Computed values

PBE0-D3(BJ) predicts that the gas-phase reaction AuMe(py) → AuMe + pyridine (py: pyridine) has an Au-N bond length to the leaving ligand in the reactant of 2.114 Å, a Σ(Wiberg-Mayer bond orders) to the leaving ligand of 0.28, a compliance-based force constant of the bond that breaks of 146 N/m, a Bader charge of the leaving ligand in the reactant of 0.15 e and an unrelaxed electronic dissociation energy of 139 kJ mol⁻¹.